Computed values

Calculations on the HfN/Ga0.67Sc0.33N/HfN stack in short circuit ((0001)-oriented wurtzite film, N-terminated (111) electrodes) (8 cation planes thick, ordered alloy with zigzag chains of the rarer cation, rock-salt HfN strained to fit the film, abrupt single-domain model) with r2SCAN+rVV10 (remark: not checked against measurements; an electrode reconstructed) yield an out-of-plane polarization in the film's middle as a share of the bulk's of 94 %.
With r2SCAN-D4/SMD//B3LYP-D4, we obtain for the Al-N bond cleavage of Al(NH2)2(NH3)-NHAl(NH2)2(NH3) by aqueous H2O2 on a path conserving the O-O bond of H2O2, with Al(NH2)2(NH3)-NHAl(NH2)2(NH3) a cluster model of AlN (3 further explicit waters, etchant at 1 mol/L, an alternative to the lowest path found, a path on which the metal first binds the new group) (remark: this method missed its lab check; the metal has fewer neighbors than in many solids, so may react far more easily than its film; the metal may hold too few waters; ωB97M-V's barriers on metals are below measured ones; forms with a further bridge, which can be much lower, were left out) a Gibbs energy barrier at 25 °C (largest rise from the reactants or any minimum reached first) of 57.7 kJ/mol.
Calculations on an O atom (bonded to 2 In and 2 Ga; 3.77 Å from the defect) at interstitial H (charge -1; as a hydroxyl; nearest metals Zn at 2.3 Å, Zn at 2.4 Å, Zn at 2.6 Å, Ga at 2.8 Å and Ga at 3.5 Å) in amorphous In-Ga-Zn-O (In:Ga:Zn = 1:2:1) with LAK on r2SCAN geometries (remark: such values missed their lab check; a learned potential made the glass; metals trap two of the electrons, and in HSE06 such forms are almost never as stable as charge +1; includes a lasting rearrangement of the glass) yield a quadrupole coupling C_Q of ¹⁷O of 2.58 MHz.
Calculations on the reaction Hf(cyclo[CCHCHCHCH])Cp(NH)* → Hf(cyclo[CCHCHCHCH])(Cp)* + NH* on Hf/N-terminated HfN(100) with harmonic transition-state theory on rev-vdW-DF2 (remark: this method missed its lab check on barriers) yield a log10 of the forward rate constant in s⁻¹ (200 °C) of -12.6, a log10 of the forward rate constant in s⁻¹ (300 °C) of -8.3, a log10 of the forward rate constant in s⁻¹ (400 °C) of -5.3 and a log10 of the backward rate constant in s⁻¹ (300 °C, per site at unit coverages) of 7.8.
With r2SCAN with HSE06 band edges + a hydrogenic model with r2SCAN's band mass, we obtain for Zr substituting for Zn (Zr_Zn) in inverse spinel zinc orthostannate (#91) (on the 4a site with 6 O neighbours at a mean 2.13 Å) (remark: less sure for a partly filled d or f shell; the host's gap may be too narrow) a transition level above valence band (+2/+1) of 3.16 eV, a transition level below conduction band (+2/+1) of 0.11 eV, a transition level above valence band (+1/0) of 3.24 eV and a transition level below conduction band (+1/0) of 0.03 eV.
With r2SCAN ΔSCF on HSE06+D3(BJ) geometries, we obtain for an O atom (bonded to 2 Al at 1.73 to 1.76 Å with an angle of 116°; 3.5 Å from the defect's centre; 1.7 Å into the amorphous Al2O3 from the interface) at an O dangling bond (backed by two Al) (charge +1; 0.1 Å into the amorphous Al2O3 from the interface) in a stack of a-Al2O3 on monolayer MoS2 (remark: atoms' shifts narrowly missed their lab check; one small model of the interface; includes a wider rearrangement of the stack; atoms move off their sites; the defect has rebonded away from its first site) a core-level O 1s binding-energy shift (relative to the same atom without the defect) of -0.12 eV.
With HSE06-D3(BJ)//r2SCAN+rVV10, we obtain for the reaction Cu* + 2 HCl(g) + NH3(g) → Cu vacancy holding 2 H + CuCl2(NH3)(g) at a top Cu atom (originally bonded to 3 O) on bare CuO(111) (1.39 nm² cell) (remark: not checked against measurements; another spin state is close in energy; r2SCAN+rVV10 distorts this crystal's cell) an overall reaction energy per atom removed of -1.67 eV.
Calculations on an intermediate in the gas-phase exchange of ligands between MoO2F2 and TiCl4 to give MoO2ClF and TiCl3F (singlet, with both the old and the new bonds) with PW6B95-D3(BJ)//ωB97X-D3(BJ) (remark: not checked against measurements) yield an enthalpy at 298 K relative to the separated reactants of -19.8 kJ/mol.
Calculations on vacancy-assisted Zn migration in Al1 C1 Ta2 (#194) (on Al's site, paired with a vacancy of Al) with RPBE on r2SCAN geometries (remark: not checked against measurements) yield a solute-vacancy binding energy (positive if they attract) of -0.05 eV.
With DD-r2SCAN, we obtain for Zn substituting for Al (Zn_Al) in rhombohedral perovskite lanthanum aluminate (in its lowest form at each charge) (remark: rough, as the host's stress is far from linear; not checked against measurements) a lowest principal value of the elastic dipole (positive if it expands the crystal) (charge -1, Fermi level at the valence band top) of 11.1 eV, a middle principal value of the elastic dipole (positive if it expands the crystal) (charge -1, Fermi level at the valence band top) of 12.8 eV and a highest principal value of the elastic dipole (positive if it expands the crystal) (charge -1, Fermi level at the valence band top) of 12.8 eV.
Calculations on the reaction HI(g) → I(surface) + 1/2 H2(g) on clean CoSi2(111) (Si-Co-Si trilayer at the surface) after uptake of 3.6 I/nm² (1.10 nm² cell) with r2SCAN+rVV10 (remark: not checked against measurements) yield a mean reaction energy (from zero up to this coverage) of -1.61 eV.
With r2SCAN+rVV10, we obtain for the ligand transfer F* + SOCl2 → Cl* + SOFCl, which hands Cl to a top Ga atom (originally bonded to 5 F) on fivefold-coordinated site on GaF3(01-12) (2.01 nm² cell) (remark: not checked against measurements; the ligand ends on another atom) a reaction energy (from the most strongly bound state found to the separated products) of 1.34 eV.
With r2SCAN, we obtain for the H-O pair (H_i–O_P) in GaP (gallium phosphide) (charge 0, C3v symmetry, local vibrational mode: the 3rd highest of 4, shared by the defect's O and H, 2-fold degenerate) (remark: the cell may be too small) an isotope shift of the harmonic wavenumber (¹⁸O in place of ¹⁶O at the defect's O) of -14.4 cm-1.
With r2SCAN, we obtain for Nb migration by the vacancy mechanism in HfB2 (P6/mmm) (on Hf's site, paired with a vacancy of Hf, rich limits set by the pure elements or spontaneous vacancies, ignoring other compounds) (remark: this method missed its lab check; may not be converged with the cell's size; diffusion in real samples may be far faster) an activation energy of diffusion with equilibrium vacancies (Hf-rich) of 11.37 eV and an activation energy of diffusion with equilibrium vacancies (B-rich) of 8.16 eV.
With r2SCAN on HSE06 geometries, we obtain for the Cu-Al pair (Cu_i–Al_Hf) in monoclinic hafnium oxide (#14) (charge -1, spin 1/2, about C1 symmetry, nucleus: Hf with 7 O at 2.07 to 2.26 Å and 1 Cu at 2.71 Å, 2.71 Å from the atom with the most spin) (remark: hardly checked against measurements for such a metal; this charge is never the stable one; the orbital term is left out, and may be large; the isotropic part lacks core polarization) an isotropic ¹⁷⁷Hf hyperfine coupling a of -1.23 MHz and an axial ¹⁷⁷Hf hyperfine coupling b (A∥ = a + 2b) of 3.92 MHz.
Calculations on gaseous BF3(PMe3) (name: trifluoro(trimethylphosphine)boron) with G0W0@ωB97X-D3(BJ)//ωB97X-D3(BJ) yield a binding energy of occupied level 7 (counted from the highest, with levels of like energy grouped) of 15.3 eV, a binding energy of occupied level 8 (counted from the highest, with levels of like energy grouped) of 15.5 eV, a binding energy of occupied level 9 (counted from the highest, with levels of like energy grouped) of 16.0 eV, a binding energy of occupied level 10 (counted from the highest, with levels of like energy grouped) of 16.8 eV, a binding energy of occupied level 11 (counted from the highest, with levels of like energy grouped) of 16.9 eV and a binding energy of occupied level 12 (counted from the highest, with levels of like energy grouped) of 18.3 eV.